DFT-r2SCAN gives an O atom (bonded to 2 In, 1 Ga and 1 Zn; to 2 In and 1 Zn without the defect; 2.43 Å from the defect) at interstitial H (charge -1; as H on metal; nearest metals Zn at 1.7 Å, In at 2.0 Å, Zn at 2.1 Å, Ga at 2.7 Å and Ga at 3.4 Å) in amorphous InGaZnO4 quenched at 270 K/ps (remark: not checked against measurements; a learned potential made the glass; usually not the lowest form at this charge; without the cell's charged background, about 0.2 eV higher per unit of positive charge; with the core hole its sign may differ) an initial-state contribution to the O 1s binding energy shift from the average over O atoms in the defect-free film of -0.03 eV and a change in the atom's initial-state O 1s binding energy on introducing the defect of 0.10 eV.